Simulation summary

PBE gives Re2MoO9 in I4/mmm (I4/mmm order with 67% unlike pairs) a computed band gap of 0.0 eV.